Computed values

A (110) slab of cesium potassium rhodium chloride (Cs2KRhCl6) in Fm-3m (14.9 Å thick film) was studied in SG4, where its electron affinity equals 3.78 eV. An atomically thin sheet of Ca1 I1 Mg1 Sb1 was studied in sX-LDA, where its electron affinity equals 3.80 eV. Within r2SCAN meta-GGA, a (110) slab of Cl6 K2 S1 in C2/m (11.1 Å thick film) is found to have an electron affinity of 4.22 eV. Within r2SCAN+rVV10+SOC, a neutral Cl antisite on the Br site (ClBr) in a sheet of Br1 Cl1 Zr1 (supercell of 36 atoms) (remark: doubtful) is found to have an electron affinity of 3.09 eV.